kagome Fe3Sn2 by r2SCAN with spin–orbit coupling => μ_orb of Fe (spins ∥ c) 0.064 Bohr magnetons, Fe orbital magnetic moment (spin quantization axis along a) 0.073 Bohr magnetons